Simulation summary

[r²SCAN] InGaZnO4 in the amorphous state, H atom (neighbours In at 1.72 Å (which has 4 O), In at 2.12 Å (3 O); nearest O at 2.83 and 3.07 Å) at an O vacancy holding one H (charge -1; as H on metal; the missing O was bonded to 2 In and 1 Zn; nearest metals In at 1.9 Å, Zn at 2.2 Å, In at 2.2 Å, Ga at 3.3 Å and Ga at 3.6 Å) (remark: such values missed their lab check, which had only other elements; a learned potential made the glass; it may ionize in a larger cell; metals trap two of the electrons, and in HSE06 such forms are almost never as stable as charge +1; includes a lasting rearrangement of the glass): C_Q (e²qQ/h) of ²H = 0.078 MHz, quadrupolar asymmetry parameter ηQ = 0.05
[HSE06 on r2SCAN geometries] amorphous In-Ga oxide (In:Ga = 3:1), H atom (neighbours Ga at 1.53 Å (which has 3 O), In at 2.27 Å (5 O); nearest O at 2.14 and 2.58 Å) at interstitial H (charge -1; as H on metal; nearest metals Ga at 1.5 Å, In at 2.3 Å, In at 2.5 Å, In at 3.3 Å and Ga at 3.4 Å) (remark: such values missed their lab check, which had only other elements; a learned potential made the glass; usually not the lowest form at this charge; includes a lasting rearrangement of the glass): C_Q (e²qQ/h) of ²H = 0.085 MHz, quadrupolar asymmetry parameter ηQ = 0.27